{"compound": "an O vacancy with added NH near the interface of amorphous Al2O3 on amorphous InGaZnO4", "system": "2.0 Å into the amorphous Al2O3 from interface 1", "method": "DFT-HSE06", "remark": "one site in one model; this method missed its lab check", "isotropic part of the 14N hyperfine tensor at the atom with the largest spin, charge state +1 [MHz]": 28.1}
{"compound": "an O vacancy with 2 N in place of 2 O beside it near the interface of amorphous SiO2 on amorphous InGaZnO4 (model 2)", "system": "0.5 Å into the amorphous InGaZnO4 from interface 2", "method": "DFT-HSE06", "remark": "one site in one model; the defect moves or rebonds away from this site; this method missed its lab check", "isotropic part of the 14N hyperfine tensor at the atom with the largest spin, charge state -1 [MHz]": 30.5}
{"compound": "V_O + N near the interface of a-Al2O3 on a-InGa3Zn2O8", "system": "4.9 Å into the amorphous InGa3Zn2O8 from interface 1", "method": "DFT-HSE06", "remark": "one site in one model; this method missed its lab check", "isotropic part of the 14N hyperfine tensor at the atom with the largest spin, charge state +2 [MHz]": 30.8}
{"compound": "V_O + N near the interface of a-HfO2 on a-InGaZn4O7", "system": "1.0 Å into the amorphous HfO2 from interface 1", "method": "DFT-HSE06", "remark": "one site in one model; this method missed its lab check", "isotropic part of the 14N hyperfine tensor at the atom with the largest spin, charge state +3 [MHz]": 16.6}
{"compound": "O vacancy–N complex near the amorphous Al2O3/bixbyite In2O3(001) interface", "system": "2.4 Å into the bixbyite In2O3 from interface 1", "method": "DFT-HSE06", "remark": "one site in one model; this method missed its lab check", "isotropic part of the 14N hyperfine tensor at the atom with the largest spin, charge state +3 [MHz]": 21.9}
{"compound": "V_O + N near the interface of a-Al2O3 on a-In3GaZn2O8", "system": "0.4 Å into the amorphous Al2O3 from interface 1", "method": "DFT-HSE06", "remark": "one site in one model; this method missed its lab check", "isotropic part of the 14N hyperfine tensor at the atom with the largest spin, charge state +2 [MHz]": 30.4}
{"compound": "V_O + N near the interface of a-HfO2 on a-In3GaZn2O8", "system": "6.4 Å into the amorphous In3GaZn2O8 from interface 1", "method": "DFT-HSE06", "remark": "one site in one model; this method missed its lab check", "isotropic part of the 14N hyperfine tensor at the atom with the largest spin, charge state +2 [MHz]": 34.6}
{"compound": "V_O + N near the interface of a-Al2O3 on a-InGaZn4O7", "system": "0.4 Å into the amorphous Al2O3 from interface 2", "method": "DFT-HSE06", "remark": "one site in one model; this method missed its lab check", "isotropic part of the 14N hyperfine tensor at the atom with the largest spin, charge state 0 [MHz]": 25.3}
{"compound": "an O vacancy with added N near the interface of orthorhombic Hf0.5Zr0.5O2(100) on amorphous SiO2", "system": "0.3 Å into the orthorhombic Hf0.5Zr0.5O2 from interface 1", "method": "DFT-HSE06", "remark": "one site in one model; this method missed its lab check", "isotropic part of the 14N hyperfine tensor at the atom with the largest spin, charge state +2 [MHz]": 28.7}
{"compound": "V_O + N near the interface of a-Al2O3 on a-SiO2", "system": "0.6 Å into the amorphous Al2O3 from interface 1", "method": "DFT-HSE06", "remark": "one site in one model; this method missed its lab check", "isotropic part of the 14N hyperfine tensor at the atom with the largest spin, charge state 0 [MHz]": 22.0}
{"compound": "near-interface N dangling bond back-bonded to two Si for Si3N4 on polar Al0.25Ga0.75N faces", "system": "3.4 Å into the amorphous Si3N4 from interface 2, the N face, (000-1), of Al0.25Ga0.75N against Si3N4", "method": "DFT-HSE06", "remark": "one site in one model; this method missed its lab check", "isotropic part of the 14N hyperfine tensor at the atom with the largest spin, charge state 0 [MHz]": 34.6}
{"compound": "N dangling bond (backed by three Ga) with added H near the interface of Al2SiO5 on GaN(0001)", "system": "1.2 Å into the GaN from interface 2, the N face, (000-1), of GaN against Al2SiO5", "method": "DFT-HSE06", "remark": "one site in one model; this method missed its lab check", "isotropic part of the 14N hyperfine tensor at the atom with the largest spin, charge state +1 [MHz]": 36.0}